DFT results

Sn2GeSeTe2 (#11), (010) surface, 4.3-Å-thick slab; HSE06@PBE; calculated Eg: 1.26 eV
InI (#63), (100) surface, 9.5-Å-thick slab; DFT-LDA; calculated minimum direct energy gap: 1.715 eV
TiCrSb2 (#164), (11-20) surface, 4.0-Å-thick slab; GGA-PBEsol; D(E) averaged from about 0.2 eV below to about 0.2 eV above EF: 1.158 states/eV per atom; degree of spin polarisation around EF: 46.32 %; maximum local spin moment: 2.812 μ_B
Li4SO (P4/mmm); MACE-MPA-0 (machine-learned potential); V/N: 12.0 Å³ per atom
FeS, Li substituting for Fe in a sheet, 12.5% Li; GGA-PBE; D(E) averaged from about 0.4 eV below to about 0.4 eV above EF: 0.578 states/eV per atom
NbAs (#109), (110) surface, 7.3-Å-thick slab; GGA-PBEsol; work function φ: 4.11 eV
CsRbPb2Sn2O7 (#143); GGA-PBEsol; V/N: 22.1 Å³ per atom
Cd5SSe4 (R3m); GGA-PBE (remark: without LO-TO splitting); ω_max(Γ): 261 cm-1
CaPd3O4 (#223), H at the O position (HO), sublattice concentration 1/16; MS2 (remark: doubtful: it includes the strain energy of another functional's geometry); substitution energy E_sub: 2.99 eV
ZnNi3O4 (#166), neutral Ni vacancy (VNi), supercell of 32 atoms; GGA-PBEsol; mean radial shift ⟨Δr⟩ of the defect's first neighbours (negative if inward): 0.178 Å; maximum change in position of a host atom: 0.216 Å
W2NiCuAl4 (P4/mmm), Nb substituting for W (next to 8 Al and 4 Cu), 25% Nb; GGA-PBE; D(E) averaged from about 0.4 eV below to about 0.4 eV above EF: 0.737 states/eV per atom
Mg4H2O5 (#164), freestanding sheet, layer count 1; DFT-LDA (remark: doubtful: it includes the strain energy of another functional's geometry); formation enthalpy: -2.55 eV atom⁻¹
Fe2AlB2 MAB phase, N at the B position (NB), x_N = 25%; GGA-PBEsol; a-axis lattice constant: 2.782 Å; b-axis length: 10.68 Å; unit cell dimension c: 3.103 Å; mean dopant-site bond length (CN = 2): 1.471 Å; change in average atomic volume: 3.620 %
GeSi2 (#156); GGA-PBEsol; calculated Eg: 0.43 eV
Co2Cu (#10), (001) surface, 18.2-Å-thick slab; rev-vdW-DF2; net spin moment: 1.08 μB/atom
InGa3Te2Se2 (#156), neutral antisite Ga on the In sublattice (GaIn), 32 atoms per supercell, pure elements as reference; RPBE+D3 (remark: doubtful: it includes the strain energy of another functional's geometry); E_f: -0.29 eV
Y2Sc3In3N8 (Pmm2); r2SCANh; calculated Eg: 2.12 eV
In8AlGaAs10 (#6); DFT-LDA (remark: doubtful: it includes the strain energy of another functional's geometry); formation enthalpy: -0.21 eV atom⁻¹
HfZrC2 (#123), neutral antisite Zr on the Hf sublattice (ZrHf), supercell of 32 atoms; GGA-PBEsol; mean radial shift ⟨Δr⟩ of the defect's first neighbours (negative if inward): 0.013 Å; maximum change in position of a host atom: 0.013 Å
Al2SeS (#160); PBE+D3(BJ); V/N: 22.9 Å³ per atom
3C-SiC (F-43m), (110) surface, 20.1 Å film, hydrogen-capped; GGA-PBE; calculated minimum direct energy gap: 1.592 eV; vs expt.: bulk SiC (cubic, F-43m): smallest direct gap 6.0 eV (300 K)
Be4NiSi (F-43m), Al substituting for Be, 1 in 16; GGA-PBEsol; a-axis lattice constant: 6.043 Å; mean dopant-site bond length (CN = 6): 2.267 Å; change in average atomic volume: 5.589 %
Fe2C (#58), (001) surface, 5.6-Å-thick slab; GGA-PBE; net spin moment: 1.25 μB/atom
WGeSi, (100) film, about 8 Å thick, with V for the outermost Ge; GGA-PBE; net spin moment: 0.15 μB/atom